Calculated properties

Fe (space group Im-3m, cubic), cleavage along a (100) plane doped with As at Fe sites, arsenic sheet concentration 3.22/nm², equivalent to 1 in every 4 primitive planar cells, neutral supercell, split at an interlayer distance of 1.39 Å by r2SCAN on rescaled PBEsol geometries (remark: not checked against measurements) -> change in the work of rigid separation from the pure host value, per arsenic atom -1.20 eV, maximum traction under rigid separation (estimated at the PBEsol peak-traction opening) 28.1 GPa, peak traction change Δσ_max/σ_max,0 relative to the pure crystal (estimated at the PBEsol peak opening) -12.9 %